DFT results

compound, case, theory, remark, Voronoi spin population of the atom [electrons]
4H-silicon carbide, "pair made of a Sc-for-Si substitution and a Mg-for-Si substitution, 4H polytype, charge +1, spin 2, on the hexagonal site of Si and the quasi-cubic site of Si, about Cs symmetry, nucleus: C with 3 Si at 1.85 to 1.86 Å and 1 Mg at 2.15 Å, 6.63 Å from the atom with the most spin", r2SCAN on HSE06 geometries, the ground state is unsure, 0.384
m-hafnia, "pair made of a La-for-Hf substitution and a C-for-O substitution, charge -2, spin 1/2, on the O site with 4 Hf at a mean 2.20 Å, about C1 symmetry, nucleus: Hf with 6 O at 2.09 to 2.26 Å and 1 C at 2.20 Å, 2.2 Å from the atom with the most spin", r2SCAN on HSE06 geometries, -, 0.011